First-principles data

RbTlK2Cd2O4 [P4mm], 2 + 2 superlattice by hybrid DFT (HSE06) -> cell volume per atom 23 Å3/atom
Ca4LaLuGe2N2 [P4/mmm], 1 + 1 superlattice by DFT (r2SCAN) -> DOS within ~0.4 eV of EF 0.055 states/eV per atom
Hf4InGaC2 [R-3m], 1 + 1 superlattice by rMS-RPBEl -> DOS within ~0.4 eV of EF 0.282 states/eV per atom
V3Ni [Pm-3n] by PET-OMat-S (machine-learned potential) -> ΔHf -0.2 eV per atom
Nb5RuSiGe [Pmm2], 1 + 1 superlattice by rev-vdW-DF2 -> DOS within ~0.4 eV of EF 0.538 states/eV per atom
CdI2-type SiS2 [P-3m1] by rVV10 -> ΔHf -0.6 eV per atom [expt.: SiS2 (Ibam): formation enthalpy -250.6 kJ/mol (298 K)]
BSe, sheet, two layers, parallel, Se over B by mBEEF -> EA 3.0 eV
CaAsH [R3m] by MACE-MPA-0 (machine-learned potential) -> bulk modulus B0 39 GPa